Computed values

According to HSE06 on r2SCAN geometries, a Ga atom (bonded to 5 O; 3.36 Å from the defect) at interstitial H (charge -1; as H on metal; nearest metals Zn at 1.6 Å, Zn at 2.0 Å, Zn at 2.6 Å, Ga at 3.1 Å and Ga at 3.2 Å) in amorphous InGaZnO4 of low density (5.53 g/cm³) (remark: such values missed their lab check; a learned potential made the glass; usually not the lowest form at this charge) has a nuclear quadrupole coupling constant C_Q of ⁷¹Ga of 21.7 MHz.
According to r2SCAN meta-GGA, a Ga atom (bonded to 4 O; 3.18 Å from the defect) at interstitial H (charge -1; as a hydroxyl; nearest metals Ga at 2.7 Å, Zn at 2.7 Å, In at 2.9 Å, In at 2.9 Å and In at 3.1 Å) in non-crystalline In–Ga–Zn oxide with [In]:[Ga]:[Zn] = 2:2:1 (remark: such values missed their lab check; a learned potential made the glass; metals trap two of the electrons, and in HSE06 such forms are almost never as stable as charge +1) has a nuclear quadrupole coupling constant C_Q of ⁷¹Ga of -12.1 MHz and a η_Q of 0.49.
According to HSE06 on r2SCAN geometries, a Ga atom (bonded to 4 O; 3.35 Å from the defect) at interstitial H (charge +1; as a hydroxyl; nearest metals Ga at 2.5 Å, Ga at 2.6 Å, Ga at 2.9 Å, Ga at 3.0 Å and Ga at 3.3 Å) in Ga2O3 (amorphous) (remark: such values missed their lab check; a learned potential made the glass) has a nuclear quadrupole coupling constant C_Q of ⁷¹Ga of -17.0 MHz.
According to r2SCAN with semicore states, a Ga atom (bonded to 4 O at 1.79 to 1.89 Å) in non-crystalline In–Ga–Zn oxide with [In]:[Ga]:[Zn] = 1:1:2 (defect-free, quenched sample 2) (remark: such values missed their lab check; a learned potential made the glass; the sign means little, as η is near 1) has a nuclear quadrupole coupling constant C_Q of ⁷¹Ga of 18.2 MHz.
At the r2SCAN meta-GGA level, a Ga atom (bonded to 4 O; 3.05 Å from the defect) at interstitial H (charge -1; as a hydroxyl; nearest metals Ga at 2.3 Å, Ga at 2.6 Å, Ga at 2.7 Å, In at 2.8 Å and Ga at 3.1 Å) in In-Ga-O in the amorphous phase (In:Ga at. ratio 1:2) (remark: such values missed their lab check; a learned potential made the glass; metals trap two of the electrons, and in HSE06 such forms are almost never as stable as charge +1; includes a lasting rearrangement of the glass) shows a nuclear quadrupole coupling constant C_Q of ⁷¹Ga of -17.6 MHz and a η_Q of 0.28.
At the r2SCAN with semicore states level, a Ga atom (bonded to 5 O at 1.89 to 1.99 Å) in non-crystalline In–Ga–Zn oxide with [In]:[Ga]:[Zn] = 10:1:1 (defect-free, quenched sample 2) (remark: such values missed their lab check; a learned potential made the glass) shows a nuclear quadrupole coupling constant C_Q of ⁷¹Ga of 7.8 MHz.
According to HSE06 on r2SCAN geometries, a Ga atom (bonded to 5 O; 2.38 Å from the defect) at interstitial H (charge +1; as a hydroxyl; nearest metals Ga at 2.4 Å, Ga at 2.4 Å, Zn at 2.4 Å, Ga at 2.7 Å and Zn at 2.9 Å) in non-crystalline In–Ga–Zn oxide with [In]:[Ga]:[Zn] = 1:2:1 (remark: such values missed their lab check; a learned potential made the glass; the sign means little, as η is near 1) has a nuclear quadrupole coupling constant C_Q of ⁷¹Ga of -13.4 MHz.
According to r2SCAN with semicore states, a Ga atom (bonded to 4 O at 1.79 to 1.91 Å) in non-crystalline In–Ga–Zn oxide with [In]:[Ga]:[Zn] = 1:1:4 (defect-free, quenched sample 1) (remark: such values missed their lab check; a learned potential made the glass) has a nuclear quadrupole coupling constant C_Q of ⁷¹Ga of -27.9 MHz.
At the HSE06 on r2SCAN geometries level, a Ga atom (bonded to 4 O at 1.82 to 1.88 Å) in non-crystalline In–Ga–Zn oxide with [In]:[Ga]:[Zn] = 1:3:2 (defect-free, quenched sample 3) (remark: such values missed their lab check; a learned potential made the glass) shows a nuclear quadrupole coupling constant C_Q of ⁷¹Ga of 24.2 MHz.
According to HSE06 on r2SCAN geometries, a Ga atom (bonded to 4 O at 1.83 to 1.88 Å) (the 3rd highest in coupling of 3 such) in Ga-Zn-O in the amorphous phase (Ga:Zn at. ratio 1:2) (defect-free, quenched sample 2) (remark: such values missed their lab check; a learned potential made the glass) has a nuclear quadrupole coupling constant C_Q of ⁷¹Ga of -11.2 MHz.
At the HSE06 on r2SCAN geometries level, a Ga atom (bonded to 4 O at 1.84 to 1.97 Å) in Ga-Zn-O in the amorphous phase (Ga:Zn at. ratio 5:1) (defect-free, quenched sample 2) (remark: such values missed their lab check; a learned potential made the glass; the sign means little, as η is near 1) shows a nuclear quadrupole coupling constant C_Q of ⁷¹Ga of -21.6 MHz.
According to LAK on r2SCAN geometries, a Ga atom (neighbours O at 1.84, 1.86 and 1.94 Å; H at 1.58 Å; nearest metal Zn at 2.85 Å; 1.58 Å from the defect) at an O vacancy holding two H (charge 0; as two H on metals; the missing O was bonded to 1 In, 1 Ga and 1 Zn; nearest metals Zn at 1.5 Å, Ga at 2.0 Å, In at 2.2 Å, Ga at 2.8 Å and Zn at 3.7 Å) in non-crystalline In–Ga–Zn oxide with [In]:[Ga]:[Zn] = 2:1:1 (remark: such values missed their lab check; a learned potential made the glass; the sign means little, as η is near 1) has a nuclear quadrupole coupling constant C_Q of ⁷¹Ga of -21.0 MHz and a η_Q of 0.92.